Li₁₂Mg₃Zr₆N₁₄ (P3̄, trigonal)
functional: DFT-r2SCAN
modulus of rigidity (G): 112 GPa
Young modulus: 264 GPa

CuPt3O4 (Cmmm)
functional: DFT-r2SCAN
remark: the magnetic order is undecided
site magnetic moment (max.): 0.43 μB
magnetization: 0.06 T
absolute spin polarisation at the Fermi level: 69 %
min(E_non-FM) − E_FM: 3 meV per magnetic atom

SrAg₄Bi₃MnCr₁₅O₅₆ (P1, triclinic)
functional: DFT-r2SCAN
ρ: 4.06 g/cm³
energy relative to competing phases: 23 meV per atom
energy of cohesion: 4.56 eV/atom

LiMgTeBr (Pca2₁, orthorhombic)
functional: r2SCAN+rVV10
compression modulus: 24 GPa

Ac₂MgGeO₆ (C2/m, monoclinic)
functional: DFT-HSE06
mean atomic volume: 12 Å³/atom

B2 CaPd(111)
functional: DFT-r2SCAN
surface formation energy: 0.9 J m-2

Cu₂BeSiSe₄ (I4̄2m, tetragonal)
functional: r2SCAN+rVV10
mean atomic volume: 19 Å³/atom

CaNi₆InN₂(110) (Fm3̄m, cubic), non-spin-polarized
functional: DFT-r2SCAN
vacuum work function: 3.8 eV